Crystal	Symmetry	Case	Functional	Remark	Result
Hf2 Pt1 W3	#166	-	r²SCAN	-	lowest optical phonon at the zone centre (negative if imaginary) 84.95 cm⁻¹
Pt1 V1	#123	-2% strain applied along the [001] axis	PBEsol	-	lowest optical phonon at the zone centre (negative if imaginary) 183.2 cm⁻¹
B2 Ga1 N2 P1	#119	-	PBEsol	-	lowest optical phonon at the zone centre (negative if imaginary) 220.1 cm⁻¹
C54 TiSi2	-	-	HSEsol	-	lowest optical phonon at the zone centre (negative if imaginary) 198.9 cm⁻¹
S1 Se2 Te2 Zn5	#160	-	r²SCAN	-	lowest optical phonon at the zone centre (negative if imaginary) -74.74 cm⁻¹
hcp Ar	-	under 8 GPa	r2SCAN+D3(BJ)	-	lowest optical phonon at the zone centre (negative if imaginary) 89.94 cm⁻¹
SnSe2	I-42d	-1.5% uniaxial strain along [110]	PBEsol	doubtful: it relaxed to a cell whose proportions differ from the given one's by over 8%	lowest optical phonon at the zone centre (negative if imaginary) 26.96 cm⁻¹
Al4 Y1 Zr1	#216	-	HSE06	-	lowest optical phonon at the zone centre (negative if imaginary) 159.0 cm⁻¹
Mo1 Si2 W1	#187	-	BEEF-vdW	-	lowest optical phonon at the zone centre (negative if imaginary) 167.8 cm⁻¹
argutite (GeO2)	-	+5.4% shear deformation between [001] and [100]	HSE06	-	lowest optical phonon at the zone centre (negative if imaginary) 170.9 cm⁻¹
Ag1 Cu1 Te4 Tl2	#82	-	PET-MAD-S 1.6 (machine-learned potential)	-	lowest optical phonon at the zone centre (negative if imaginary) 37.90 cm⁻¹; mean lattice thermal conductivity at 300 K 2.777 W/(m K); lattice thermal conductivity across the c axis at 300 K 2.777 W/(m K); lattice thermal conductivity along the c axis at 300 K 2.777 W/(m K); mean lattice thermal conductivity at 300 K with a single isotope of each element 2.787 W/(m K)
B4 In1 N1 P4	#160	cell parameters taken from InB4NAs4	PBEsol	-	lowest optical phonon at the zone centre (negative if imaginary) 84.06 cm⁻¹